Computed values

compound; space group; case; method; result
hexagonal HfTaB4; #191; (10-12) surface; RPBE; adsorption energy of H by RPBE -0.58 eV
monoclinic Sr7W4O19; #12; substitutional Ir impurity at the Sr site (IrSr); the study of a defect in HSE06 (in r2SCAN's lattice); "defect's donor level by HSE06, below the conduction-band bottom 1.71 eV; defect's acceptor level by HSE06, above the valence-band top 2.89 eV; defect's deepest level by HSE06, from the nearer band edge 1.91 eV"